DFT results

According to r2SCAN+rVV10, amorphous Sb15Se70Si15 (remark: a learned potential made the glass) has an electronic contribution to the dielectric constant of 6.87 and a static relative permittivity of 13.2.

At the r2SCAN+rVV10 level, amorphous In63Ga27Zn10 oxide (remark: a learned potential made the glass; this method failed its lab check; its conductivities tend to be low) shows a thermal conductivity at 600 K from Allen-Feldman theory of 0.875 W m-1 K-1.